Task: estimate the DFT-PBEsol result for MgCdS₂ (R3m, no. 160) (uniaxially strained by -0.5% along [0001]) (remark: without LO-TO splitting).
Answer: top optical phonon 337 cm⁻¹

Task: estimate the PET-MAD-S 1.6 (machine-learned potential) result for GaAl₃Sb₄ (R3m, no. 160) (remark: without LO-TO splitting).
Answer: top optical phonon 322 cm⁻¹

Task: estimate the DFT-HSE06 result for Si₄GeSn₃ (P4̄3m, no. 215) (remark: without LO-TO splitting).
Answer: top optical phonon 371 cm⁻¹

Q: What does DFT-r2SCAN give for Nb3Ni2 (I4/mmm) (remark: without LO-TO splitting)?
A: The top optical phonon is 236 cm⁻¹.

Task: estimate the DFT-PBEsol result for CuZnScSe₃ (Cm, no. 8) (remark: without LO-TO splitting).
Answer: top optical phonon 290 cm⁻¹

Q: What does DFT-r2SCAN give for Hg2GeTe4 (I-4) (+1.12% shear strain between [001] and [100]) (remark: without LO-TO splitting)?
A: The top optical phonon is 229 cm⁻¹.

Task: estimate the DFT-PBEsol result for SrScZn2Ga2 (P-3m1) (on the lattice of SrYZn2Ga2) (remark: without LO-TO splitting).
Answer: top optical phonon 204 cm⁻¹

Q: What does DFT-r2SCAN give for Zn₄S₂SeTe (Pm, no. 6) (uniaxially strained by -0.8% along [100]) (remark: without LO-TO splitting)?
A: The top optical phonon is 313 cm⁻¹.